First-principles data

Compound	Case	Method	Computed occupied–unoccupied gap at the Brillouin-zone centre (71-atom periodic sheet) [eV]
one H atom on defective freestanding ML h-BN (single V_N)	final site on arrival from beneath the relaxed defect, whose faces are inequivalent and one called upper	HSE06-D3(BJ) on r2SCAN+rVV10 geometries	4.95